First-principles data

formula, symmetry, system, theory, strain-induced change in total energy [meV per atom], average in-plane stress (tensile positive) [GPa]
cubic O4Ru, -, biaxially strained by -2.4% in the (111) plane, PET-MAD-S 1.6+D3(BJ) (machine-learned potential), 1.452, -0.680
monoclinic Ge5Si3, #8, "+3% biaxial strain parallel to (001), zero out-of-plane strain", PBEsol, 21.61, 4.953
NaCl-type HLi, -, biaxially strained by -3% in the (111) plane, PBEsol, 5.906, -3.631
ReO3-type O3W, -, "+1% biaxial strain parallel to (001), zero out-of-plane strain", AM05, 5.427, 6.585